{"formula": "CH3CO(ads) on Mo(111)", "xc": "rev-vdW-DF2", "shortest bond from adsorbate C to surface Mo [Å]": 2.12, "shortest bond from adsorbate O to surface Mo [Å]": 2.09, "longest C-H bond length within the adsorbate [Å]": 1.11, "C-C bond length within the adsorbate [Å]": 1.51, "C-O bond length within the adsorbate [Å]": 1.34}
{"formula": "gas-phase reaction WOF4(OH2) → WOF4 + H2O", "xc": "a collision-limit estimate on CCSD(T)//PBE0-D3(BJ)", "remark": "not checked against measurements", "log10 of an upper bound on the high-pressure rate constant in s⁻¹ (200 °C)": 8.4, "log10 of an upper bound on the high-pressure rate constant in s⁻¹ (300 °C)": 9.8, "log10 of an upper bound on the high-pressure rate constant in s⁻¹ (400 °C)": 10.7}
{"formula": "the gas-phase dissociative electron attachment e⁻ + Ta(NtBu)(NMe2)3 → Ta(NtBu)(NMe2)2⁻ + NMe2", "xc": "B2GP-PLYP-D3(BJ)//ωB97X-D3(BJ)", "remark": "not checked against measurements", "thermochemical threshold energy at 0 K [eV]": 3.58}
{"formula": "a-SiO2 (4.1 OH/nm²)", "case": "reaction [C4H12NSi]* + Ru(C6H6)(chd) → [C4H12NSi]Ru(C6H6)* + chd (Ru(C6H6)(chd) = (benzene)(1,3-cyclohexadiene)ruthenium) at a full inhibitor layer of bis(dimethylamino)dimethylsilane (bound by SiMe2(NMe2)2 + H* → SiC4H12N* + C2H7N; 2.1 per nm²), cell footprint 1.45 nm², gas pressure set to 10 Pa", "xc": "transition-state theory on rev-vdW-DF2//r²SCAN+rVV10", "remark": "not checked against measurements; from a constrained structure, not a true saddle; one patch of a glass that a learned potential made; the separated products may be too high; the slab has a lower form; the true top may be higher; with estimated vibrations", "log10 of the net rate per site in s⁻¹, ignoring competing reactions (150 °C)": -32.6, "log10 of the net rate per site in s⁻¹, ignoring competing reactions (250 °C)": -26.7, "log10 of the net rate per site in s⁻¹, ignoring competing reactions (350 °C)": -22.6}
{"formula": "hydrogenated amorphous silicon carbonitride (SiCN:H) with 39% H (modelled as Si36N22C28H54)", "case": "reaction Si-H + H2S → Si-SH + H2 of one molecule with one Si-H bond, at one 1.49 Å bond picked for a low transition state, with the attacked Si bonded to 1 H, 2 N and 1 C, and the leaving H to 1 Si, with the molecule beside it, before it reacts", "xc": "r²SCAN+rVV10", "remark": "the glass is a bond-switching model", "distance from the attacked Si to the leaving H [Å]": 1.49, "distance from the attacked Si to the molecule's S [Å]": 4.42, "distance from the molecule's S to the transferred H [Å]": 1.34, "distance from the leaving H to the transferred H [Å]": 3.11}
{"formula": "gas-phase dissociative electron attachment e⁻ + MgH(vinyl) → Mg(vinyl)⁻ + H", "xc": "B2GP-PLYP-D3(BJ)//ωB97X-D3(BJ)", "remark": "not checked against measurements", "thermochemical threshold energy at 0 K [eV]": 1.96}
{"formula": "cubic nickel disilicide", "sg": "Fm-3m", "case": "vacancy on the nickel sublattice", "xc": "PBEsol + transition-state theory with r²SCAN vibrations", "remark": "the same calculation in r2SCAN missed its lab check on diffusion in compounds", "log10 of the defect's own diffusion coefficient in cm²/s at 300 °C": -19.6}
{"formula": "an isolated pair of neutral F and Kr atoms", "case": "lowest electronic state found", "xc": "scalar-relativistic r²SCAN", "highest occupied orbital energy (0.15 Å apart) [eV]": -4.49, "highest occupied orbital energy (0.2 Å apart) [eV]": -4.44, "highest occupied orbital energy (0.25 Å apart) [eV]": -3.76, "highest occupied orbital energy (0.3 Å apart) [eV]": -3.76, "highest occupied orbital energy (0.35 Å apart) [eV]": -3.91, "highest occupied orbital energy (0.4 Å apart) [eV]": -4.25}
{"formula": "amorphous InGaZnO4 quenched at 3 K/ps", "case": "Zn atom (bonded to 4 O; 3.24 Å from the defect) at interstitial H (charge +1; as a hydroxyl; nearest metals Ga at 2.3 Å, Ga at 2.7 Å, In at 2.8 Å, Zn at 2.9 Å and In at 3.0 Å)", "xc": "LAK on r²SCAN geometries", "remark": "such values missed their lab check; a learned potential made the glass; includes a lasting rearrangement of the glass", "quadrupole coupling C_Q of ⁶⁷Zn [MHz]": 37.8}
{"formula": "Ni(CH2CHCH2)(CH2CHCH)(ads) → Ni(CH2CHCH2)(ads) + CH2CHCH(ads) on Ni(111)", "xc": "rev-vdW-DF2", "remark": "this method puts whole depositions too far uphill", "reaction energy (each species adsorbed separately) [eV]": 0.31}
{"formula": "product adduct in the gas-phase ligand-exchange reaction of GaF3 with SiH2Cl2 to give GaClF2 and SiH2ClF", "case": "singlet spin state", "xc": "ωB97X-D3(BJ)", "Ga-F distance (bond that the reaction breaks) [Å]": 2.09, "Ga-F Mayer bond order (bond that the reaction breaks)": 0.28, "Si-Cl distance (bond that the reaction breaks) [Å]": 4.59, "Si-Cl Mayer bond order (bond that the reaction breaks)": 0.00, "Ga-Cl distance (bond that the reaction forms) [Å]": 2.10, "Ga-Cl Mayer bond order (bond that the reaction forms)": 1.18}
{"formula": "elementary step CCHCHCHCCHCH2CO* + * → CCHCHCHCCCH2CO* + H* on Rh(211)", "xc": "harmonic transition-state theory on RPBE//rev-vdW-DF2", "log10 of the forward rate constant in s⁻¹ (200 °C)": 7.5, "log10 of the forward rate constant in s⁻¹ (300 °C)": 8.5, "log10 of the forward rate constant in s⁻¹ (400 °C)": 9.3, "log10 of the backward rate constant in s⁻¹ (300 °C, per site at unit coverages)": 6.9}
{"formula": "cubic SiC (3C, F-43m) with 6.25% of the carbon atoms replaced by aluminum (3.0×10²¹ cm⁻³)", "case": "periodically repeated neutral dopants, lattice constants fixed at the undoped r2SCAN values, no SOC", "xc": "LAK on r²SCAN geometries", "remark": "not checked against measurements; its carriers are neither clearly free nor bound; the valence band edge is ill-defined", "computed mean energy of the second-lowest minority-spin impurity band in the gap (above the valence band edge) [eV]": 1.40, "computed bottom of the second-lowest minority-spin impurity band in the gap (above the valence band edge) [eV]": 1.04, "computed top of the second-lowest minority-spin impurity band in the gap (above the valence band edge) [eV]": 1.74, "filling of the second-lowest minority-spin impurity band in the gap [%]": 53, "share on Al of the second-lowest minority-spin impurity band in the gap [%]": 20, "share on Al's neighbors of the second-lowest minority-spin impurity band in the gap [%]": 31}
{"formula": "the aqueous cleavage of the Si-N bond of Si(NH2)3-NHSiH3 (a cluster model of silicon nitride) by water (helped by H3PO4)", "case": "3 further explicit waters, etchant at 1 mol/L, associative path", "xc": "ωB97M-V/SMD//B3LYP-D4", "remark": "this method missed its lab check; the change with temperature is unreliable; probably overstates the barrier, as another protonated group would leave first; ωB97M-V's Si-N barriers are far below those from measured etch rates", "Gibbs energy barrier at 80 °C (largest rise from the reactants or any minimum reached first, even off the path) [kJ/mol]": 79.2, "log10 of the Eyring rate per bond in s⁻¹ (80 °C, 1 mol/L of etchant)": 1.1, "Gibbs energy barrier at 160 °C (largest rise from the reactants or any minimum reached first, even off the path) [kJ/mol]": 78.4, "log10 of the Eyring rate per bond in s⁻¹ (160 °C, 1 mol/L of etchant)": 3.5}
{"formula": "gaseous WFCl2", "case": "name: dichlorofluorotungsten", "xc": "CCSD(T)//ωB97X-D3(BJ)", "remark": "not checked against measurements; a ground state's spin is unsure", "adiabatic ionization energy [eV]": 8.32, "adiabatic electron affinity [eV]": 1.52, "anion vertical detachment energy [eV]": 2.43}
{"formula": "near-interfacial oxygen vacancy in the Al2O3/GaN(0001) system", "case": "4.8 Å into the amorphous Al2O3 from interface 1, the Ga face, (0001), of GaN against Al2O3, total charge 0, reaction: the O vacancy + H2 → 2 H on its cations", "xc": "r²SCAN+rVV10", "remark": "one path at one site in one model; not checked against measurements", "forward barrier [eV]": 0.99, "reverse barrier [eV]": 2.11, "reaction energy (final less initial state) [eV]": -1.12}
{"formula": "gas-phase DEA reaction e⁻ + BaCl → Ba + Cl⁻", "xc": "CCSD(T)//ωB97X-D3(BJ)", "remark": "not checked against measurements", "thermochemical threshold energy at 0 K [eV]": 1.01}
{"formula": "glassy In2O3", "case": "O atom (bonded to 4 In; 3.26 Å from the defect) (the lower in coupling of 2 such) at an O vacancy (charge +2; the missing O was bonded to 4 In; nearest metals In at 2.2 Å, In at 2.5 Å, In at 2.9 Å, In at 3.0 Å and In at 3.6 Å)", "xc": "HSE06 on r²SCAN geometries", "remark": "such values missed their lab check; a learned potential made the glass", "quadrupole coupling C_Q of ¹⁷O [MHz]": -3.09}
{"formula": "α-phase In2Se3 monolayer", "case": "relaxed from a polar start, fourfold metal below and sixfold above", "xc": "r²SCAN", "remark": "not checked against measurements", "lattice constant [Å]": 4.053, "thickness between its outer atomic planes [Å]": 6.74, "height of the middle anion above the metals' mean [Å]": 0.413, "out-of-plane 2D polarization (positive upward) [pC/m]": -11.89, "electrostatic potential step (vacuum above minus below) [V]": -1.343}
{"formula": "self-trapped holes (peroxide, charge state +2) in amorphous In-Ga-O (In:Ga = 1:2)", "case": "on atoms within a few Å of an O site at the top of the valence band, originally bonded to Ga at 1.81 Å, Ga at 1.86 Å", "xc": "r²SCAN", "remark": "a learned potential made the glass; not checked against measurements, and a related check on crystals missed; a single hole may be bound too weakly; one site in one model", "transition level below conduction band (+2/+1) [eV]": 1.60, "transition level above valence band (+2/+1) [eV]": 0.14}
{"formula": "fluorine incorporated in place of oxygen in an amorphous In-Ga-O network (In-to-Ga ratio of 1 to 5)", "case": "O site, pre-defect bonds 1.83/1.85 Å to Ga and 2.13 Å to In, EF = EC, vs. ½F2 and ½O2", "xc": "HSE06 (relaxed in HSE06)", "remark": "a learned potential made the glass; not checked against measurements; one site in one model; the ion has left its site, so it's more like an interstitial near a neutral vacancy", "formation energy (charge -1) [eV]": 0.82}
{"formula": "gaseous Rh(PH3)⁺", "case": "triplet, cation of: (phosphine)rhodium", "xc": "ωB97X-D3(BJ)", "Rh-P distance [Å]": 2.297}
{"formula": "α-germanium telluride", "case": "substitutional titanium impurity at the germanium site, under the most favourable growth conditions for the dopant, Δμ_Ti = -2.34 eV and Δμ_Ge = 0 eV relative to the elemental phases", "xc": "r²SCAN+rVV10 with HSE06 band edges", "remark": "not checked against measurements", "formation energy with Fermi level at valence band top (charge +2) [eV]": 0.97, "formation energy with Fermi level at valence band top (charge +1) [eV]": 1.05, "formation energy with Fermi level at valence band top (charge 0) [eV]": 1.39, "formation energy with Fermi level at valence band top (charge -2) [eV]": 3.17, "formation energy with Fermi level in mid gap [eV]": 1.39}
{"formula": "gas-phase ion-pair formation e⁻ + OSiMe3 → SiMe3⁺ + O⁻ + e⁻", "case": "parent molecule: trimethylsiloxyl radical", "xc": "PBE0-D3(BJ)//ωB97X-D3(BJ)", "remark": "not checked against measurements", "thermochemical threshold energy at 0 K [eV]": 9.71}
{"formula": "amorphous In-Ga-Zn oxide (In:Ga:Zn = 2:1:1)", "case": "In atom (with a share of the trapped electrons; neighbours O at 2.07, 2.16 and 2.28 Å; nearest metal In at 3.08 Å; 2.8 Å from the defect) at an O vacancy holding one H (charge -1; as H on metal; the missing O was bonded to 3 In and 1 Zn; nearest metals Zn at 1.8 Å, In at 2.2 Å, In at 2.7 Å, In at 2.8 Å and In at 3.4 Å)", "xc": "r²SCAN", "remark": "such values missed their lab check, which had only other elements; a learned potential made the glass; it may ionize in a larger cell; metals trap two of the electrons, and in HSE06 such forms are almost never as stable as charge +1", "quadrupole coupling C_Q of ¹¹⁵In [MHz]": 293, "field-gradient asymmetry η": 0.64}
{"formula": "tetragonal barium titanate", "case": "substitutional aluminum impurity at the barium site", "xc": "r²SCAN", "remark": "the perfect host is probably unstable at 0 K", "distance from the Al atom to its nearest neighbour, O (charge +1) [Å]": 1.82, "displacement of the Al atom from the lattice site (charge +1) [Å]": 1.40}
{"formula": "wurtzite ZnO alloyed with Mg at 50% of the cation sites", "case": "(0001) film, in-plane biaxial strain +3%, a single quasi-random Zn24Mg24O48 configuration", "xc": "r²SCAN+rVV10", "effective coordination number of Zn": 4.0, "mean bond length of Zn [Å]": 1.990, "effective coordination number of Mg": 4.0, "mean bond length of Mg [Å]": 1.983, "effective coordination number of O": 4.0, "mean bond length of O [Å]": 1.987}
{"formula": "Σ17 symmetric tilt CSL boundary with GB plane (223) and rotation axis [1-10] in fcc Au", "xc": "PBEsol with spin–orbit coupling + Landauer transport", "remark": "the same calculation in r2SCAN missed its lab check", "specific resistance [fΩ m²]": 0.245, "mean electron reflection probability [%]": 17.2, "Landauer conductance per area [×10¹⁵ S/m²]": 0.7030}
{"formula": "cyclo[CH2CH2CH2CH2CH2CH2]* + * → cyclo[CH2CH2CH2CH2CH2CH]* + H* over Ru(0001)", "xc": "rev-vdW-DF2", "remark": "this method missed its lab check", "activation barrier from the adsorbed reactant [eV]": 0.67, "energy of the transition state relative to the gas-phase reactant [eV]": -0.04}
{"formula": "Ti2CN", "sg": "I41/amd", "xc": "r²SCAN", "lattice constant a [Å]": 4.277, "lattice constant c [Å]": 8.592}
{"formula": "reaction WHCl(g) + e⁻ → WCl⁺(g) + H(g) + 2e⁻", "xc": "PBE0-D3(BJ)//ωB97X-D3(BJ)", "remark": "not checked against measurements", "thermochemical threshold energy at 0 K [eV]": 10.87}
{"formula": "Al3Sc", "sg": "Pm-3m", "case": "Rh on Al's site", "xc": "RPBE", "remark": "not checked against measurements", "formation energy relative to that of Rh's most stable site (extreme Al-rich limit, where a native defect costs no energy) [eV]": 0.25, "formation energy relative to that of Rh's most stable site (extreme Sc-rich limit, where a native defect costs no energy) [eV]": 0.00, "formation energy relative to that of Rh's most stable site (chemical potentials midway between their two extremes) [eV]": 0.00}